Simulation summary

compound; space group; method; remark; result; measured
cubic Ba₂CeMoO₆; Fm3̄m; DFT (r2SCAN); -; "maximum on-site magnetic moment 0.87 μB; saturation magnetisation μ_0M_s 0.15 T; energy of the lowest non-ferromagnetic order relative to the ferromagnetic state 83 meV per magnetic atom"; -
cubic MgMnCo₄; F4̄3m; DFT (PBE); -; "maximum on-site magnetic moment 3.51 μB; saturation magnetisation μ_0M_s 1.49 T; abs((N_↑ − N_↓)/(N_↑ + N_↓)) at EF 69 %; energy of the lowest non-ferromagnetic order relative to the ferromagnetic state 89 meV per magnetic atom"; -
orthorhombic Fe₃Rh₇; Cmmm; DFT (r2SCAN); -; "maximum on-site magnetic moment 3.34 μB; saturation magnetisation μ_0M_s 0.33 T; abs((N_↑ − N_↓)/(N_↑ + N_↓)) at EF 7 %; energy of the lowest non-ferromagnetic order relative to the ferromagnetic state -13.2 meV per magnetic atom"; -
Sc2CoSi2; C2/m; DFT (r2SCAN); the magnetic order is undecided; "maximum on-site magnetic moment 0.65 μB; saturation magnetisation μ_0M_s 0.02 T; abs((N_↑ − N_↓)/(N_↑ + N_↓)) at EF 29 %; energy of the lowest non-ferromagnetic order relative to the ferromagnetic state 0.8 meV per magnetic atom"; -
rhombohedral Gd₄C₂H₂Se; R3m; DFT (r2SCAN); the magnetic order is undecided; "maximum on-site magnetic moment 6.96 μB; saturation magnetisation μ_0M_s 1.08 T; energy of the lowest non-ferromagnetic order relative to the ferromagnetic state -1 meV per magnetic atom"; -
hexagonal TmRu₃Si₂; P6/mmm; DFT (r2SCAN); "4f moments left out; the magnetic order is undecided"; "maximum on-site magnetic moment 0.35 μB; saturation magnetisation μ_0M_s 0.12 T; abs((N_↑ − N_↓)/(N_↑ + N_↓)) at EF 11 %; energy of the lowest non-ferromagnetic order relative to the ferromagnetic state 5 meV per magnetic atom"; -
tetragonal NiCr₂S₄; I4₁/amd; DFT (r2SCAN); -; "maximum on-site magnetic moment 2.68 μB; saturation magnetisation μ_0M_s 0.40 T; abs((N_↑ − N_↓)/(N_↑ + N_↓)) at EF 96 %"; NiCr2S4 (monoclinic, C2/m): ordered moment 2 μB (for Cr, neutron diffraction)
monoclinic KFeIr₂O₈; P2/c; r²SCAN+U; -; "maximum on-site magnetic moment 3.89 μB; saturation magnetisation μ_0M_s 0.00 T; energy of the lowest non-ferromagnetic order relative to the ferromagnetic state -31 meV per magnetic atom"; -
orthorhombic LiNiSnO₄; Imma; DFT (r2SCAN); -; "maximum on-site magnetic moment 0.86 μB; saturation magnetisation μ_0M_s 0.15 T; energy of the lowest non-ferromagnetic order relative to the ferromagnetic state 2 meV per magnetic atom"; -
tetragonal FeZn₂; P4/mmm; DFT (PBE); -; "maximum on-site magnetic moment 2.00 μB; saturation magnetisation μ_0M_s 0.00 T; abs((N_↑ − N_↓)/(N_↑ + N_↓)) at EF 0.0 %; energy of the lowest non-ferromagnetic order relative to the ferromagnetic state -4 meV per magnetic atom"; -
VF2; Pbcn; r²SCAN+U+rVV10; -; "maximum on-site magnetic moment 2.27 μB; saturation magnetisation μ_0M_s 0.00 T; energy of the lowest non-ferromagnetic order relative to the ferromagnetic state -13.1 meV per magnetic atom"; -
tetragonal NaCrAs; P4/nmm; DFT (PBE); -; "maximum on-site magnetic moment 2.39 μB; saturation magnetisation μ_0M_s 0.00 T; abs((N_↑ − N_↓)/(N_↑ + N_↓)) at EF 0.0 %; energy of the lowest non-ferromagnetic order relative to the ferromagnetic state -120 meV per magnetic atom"; -
orthorhombic NaGdZnS₃; Cmcm; DFT (PBE); -; "maximum on-site magnetic moment 6.87 μB; saturation magnetisation μ_0M_s 0.00 T; energy of the lowest non-ferromagnetic order relative to the ferromagnetic state -4.8 meV per magnetic atom"; -
monoclinic RbCr₅Se₈; P2/m; DFT (r2SCAN); the magnetic order is undecided; "maximum on-site magnetic moment 3.00 μB; saturation magnetisation μ_0M_s 0.53 T; energy of the lowest non-ferromagnetic order relative to the ferromagnetic state 0.0 meV per magnetic atom"; -
monoclinic Na₂CuFeO₄; P2/m; r²SCAN+U; -; "maximum on-site magnetic moment 4.01 μB; saturation magnetisation μ_0M_s 0.00 T; energy of the lowest non-ferromagnetic order relative to the ferromagnetic state -2 meV per magnetic atom"; -
MnNi4Ge; F-43m; r²SCAN+rVV10; -; "maximum on-site magnetic moment 3.94 μB; saturation magnetisation μ_0M_s 0.94 T; abs((N_↑ − N_↓)/(N_↑ + N_↓)) at EF 52 %; energy of the lowest non-ferromagnetic order relative to the ferromagnetic state 124.6 meV per magnetic atom"; -
tetragonal Eu₂Nb₅O₉; P4/mmm; DFT (PBE); -; "maximum on-site magnetic moment 6.76 μB; saturation magnetisation μ_0M_s 0.77 T; abs((N_↑ − N_↓)/(N_↑ + N_↓)) at EF 13 %; energy of the lowest non-ferromagnetic order relative to the ferromagnetic state 0.0 meV per magnetic atom"; -
tetragonal BaMnNH; P4/nmm; DFT (r2SCAN); -; "maximum on-site magnetic moment 3.49 μB; saturation magnetisation μ_0M_s 0.00 T; energy of the lowest non-ferromagnetic order relative to the ferromagnetic state -740 meV per magnetic atom"; -
monoclinic InTaS₃I; P2₁; r²SCAN+rVV10; the magnetic order is undecided; "maximum on-site magnetic moment 0.31 μB; saturation magnetisation μ_0M_s 0.05 T; abs((N_↑ − N_↓)/(N_↑ + N_↓)) at EF 55 %"; -
tetragonal ThMn₂P₂; I4/mmm; DFT (r2SCAN); -; "maximum on-site magnetic moment 3.08 μB; saturation magnetisation μ_0M_s 0.00 T; abs((N_↑ − N_↓)/(N_↑ + N_↓)) at EF 0.0 %; energy of the lowest non-ferromagnetic order relative to the ferromagnetic state -78.4 meV per magnetic atom"; -
monoclinic K₂Ni(PO₄)(OH); P2₁/m; DFT (r2SCAN); -; "maximum on-site magnetic moment 1.64 μB; saturation magnetisation μ_0M_s 0.00 T; energy of the lowest non-ferromagnetic order relative to the ferromagnetic state -8 meV per magnetic atom"; -
trigonal RbFeTiO₄; P321; r²SCAN+U; -; "maximum on-site magnetic moment 3.66 μB; saturation magnetisation μ_0M_s 0.00 T; energy of the lowest non-ferromagnetic order relative to the ferromagnetic state -284.1 meV per magnetic atom"; -
Mn2O(PO4); C2/c; r²SCAN+U; the magnetic order is undecided; "maximum on-site magnetic moment 4.16 μB; saturation magnetisation μ_0M_s 0.00 T; energy of the lowest non-ferromagnetic order relative to the ferromagnetic state -18.7 meV per magnetic atom"; -
triclinic Fe₄Mo₃O₁₃; P1; r²SCAN+U; -; "maximum on-site magnetic moment 3.32 μB; saturation magnetisation μ_0M_s 0.00 T; energy of the lowest non-ferromagnetic order relative to the ferromagnetic state -11 meV per magnetic atom"; -